Simulation summary

| Compound | Space group | Method | Enthalpy of formation [eV per atom] |
|---|---|---|---|
| Nb4FeP | P4/nbm | r²SCAN | -0.51 |